| formula | system | functional | remark | result |
|---|---|---|---|---|
| thermal ALD of Ru on Ru(0001) from RuH2(PF3)4, then chd | doses: 10 Pa for 2 s then 100 Pa for 10 s, with 5 s purges, chd: 1,3-cyclohexadiene | a mean-field microkinetic model on r²SCAN+rVV10//rev-vdW-DF2 (worse than guessing on published processes) | this model missed its lab check; no growth of Ru, with solid C favoured; that may be false, as this functional puts deposition too far uphill | net Ru growth per cycle (300 °C) 0.00 atoms/nm² |
| amorphous In-Ga-Zn-O (In:Ga:Zn = 1:1:4) | O atom (bonded to 1 Ga and 3 Zn at 1.89 to 2.17 Å), quenched structure 5, no defects | r²SCAN with semicore states | such values missed their lab check; a learned potential made the glass | quadrupole coupling C_Q of ¹⁷O 2.53 MHz |
| amorphous In-Ga-Zn-O (In:Ga:Zn = 2:1:3) | In atom (bonded to 6 O; 2.63 Å from the defect) at interstitial H (charge +1; as a hydroxyl; nearest metals In at 2.5 Å, Zn at 2.6 Å, In at 2.6 Å, Zn at 2.7 Å and Zn at 2.8 Å) | r2SCAN meta-GGA | such values missed their lab check, which had only other elements; a learned potential made the glass; the sign means little, as η is near 1 | quadrupole coupling C_Q of ¹¹⁵In 50 MHz; field-gradient asymmetry η 0.96 |
| C_i near the a-HfO2/a-InGaZn4O7 interface | 1.1 Å into the amorphous InGaZn4O7 from interface 2, bonded to 3 O at charge +4, bonded to 1 In + 2 O at charge 0 | HISS | one site in one model; includes a wider rearrangement of the stack; the defect moves or rebonds away from this site; not converged with the cell's size; its depth differs with its charge; the same calculation in HSE06 missed its lab check | effective correlation energy U (charge +2) 2.12 eV; effective correlation energy U (charge +1) -1.97 eV |
| hydrolytic Si–N scission by the acid H3O⁺(aq) in a Si(NH2)3-NH2 cluster representing silicon nitride | microsolvated by 6 extra waters, 1 mol/L etchant, associative route | PBE0-D3(BJ)/SMD//B3LYP-D4 | this method missed its lab check | Gibbs energy of the reactant complex relative to the separated reactants (25 °C) -33.0 kJ/mol; Gibbs energy of the first transition state relative to the separated reactants (Si-O forms, 25 °C) -12.1 kJ/mol; Gibbs energy of the first intermediate relative to the separated reactants (adduct, 25 °C) -34.7 kJ/mol; Gibbs energy of the second intermediate relative to the separated reactants (adduct, 25 °C) -23.9 kJ/mol; Gibbs energy of the third intermediate relative to the separated reactants (adduct, 25 °C) -92.1 kJ/mol; Gibbs energy of the fourth transition state relative to the separated reactants (Si-N breaks, 25 °C) -53.8 kJ/mol |
| ZB GaAs | pair made of a gallium vacancy and boron incorporated on the gallium sublattice, charge 0, spin 3/2, about Cs symmetry, nucleus: As with 3 Ga at 2.45 to 2.46 Å, 4.33 Å from the atom with the most spin | r²SCAN on HSE06 geometries | the ground state is unsure; the isotropic part lacks core polarization; in a test radical the isotropic part was over 25% off the all-electron value | isotropic ⁷⁵As hyperfine coupling a 106 MHz; axial ⁷⁵As hyperfine coupling b (A∥ = a + 2b) 57.8 MHz |
| amorphous Ti24W36N40 | melt-quenched, atoms at rest | r²SCAN + Kubo-Greenwood on PBEsol geometries | this method missed its lab check on glasses; its elements have begun to separate, so it may depend on the cell's size; a learned potential made the glass | residual resistivity 241 μΩ cm |
| a-GaZnO (Ga:Zn = 1:1) | O atom (bonded to 1 Ga and 3 Zn; 2.73 Å from the defect) (the higher in coupling of 2 such) at an O vacancy (charge +2; the missing O was bonded to 2 Ga and 2 Zn; nearest metals Ga at 1.8 Å, Ga at 2.0 Å, Zn at 2.1 Å, Zn at 2.6 Å and Zn at 3.4 Å) | LAK on r²SCAN geometries | such values missed their lab check; a learned potential made the glass | quadrupole coupling C_Q of ¹⁷O -2.39 MHz |